compound & symmetry & functional & mean atomic volume [Å³/atom] \\
\hline
MnZrO$_{3}$ & No. 148 & PBEsol & 12 \\